First-principles data

rVV10 run on C1 F2 O1 S1 (P2_1/c, monoclinic), (010) in-plane biaxial strain of -2.25% finished: conduction-band effective mass = 3.30 m_0
v2-sregTM run on In2Hf2O7 (C2/m), on the lattice of Ga2Hf2O7 finished: conduction-band effective mass = 0.42 m_0
r²SCAN run on SrB2S4 (R-3), +2% biaxial strain in the (0001) plane (remark: doubtful) finished: conduction-band effective mass = 1.40 m_0
HLE17 run on SO2Cl2 (sulfuryl chloride) (Fdd2, orthorhombic) (remark: doubtful) finished: conduction-band effective mass = 1.77 m_0
mBJ run on O8 Si1 Sn3 (C222, orthorhombic) finished: conduction-band effective mass = 0.34 m_0
r²SCAN run on Cd5 O1 Te4 (I-4m2, tetragonal), P = 1 GPa finished: conduction-band effective mass = 0.08 m_0
GGA-PBEsol run on LaPO4 (lanthanum phosphate) (I4_1/a, tetragonal) (remark: doubtful: two programs disagree under PBEsol) finished: conduction-band effective mass = 5.42 m_0
r2SCAN+rVV10 run on F6 K1 N1 Rb2 (Fm-3m, cubic) finished: conduction-band effective mass = 1.92 m_0
r2SCAN+rVV10 run on S3 Se3 Sn2 Zr1 (R3, rhombohedral) finished: conduction-band effective mass = 0.54 m_0
LAK run on scotlandite (lead sulfite), [010], [100] shear strain component = +2.4% finished: conduction-band effective mass = 0.70 m_0
LDA run on C14H12O8S4 (P-1, triclinic), P = 3 GPa (remark: doubtful) finished: conduction-band effective mass = 3.70 m_0
r²SCAN run on Ag2 Cd1 S1 Si1 Te3 (Cm, monoclinic) finished: conduction-band effective mass = 0.12 m_0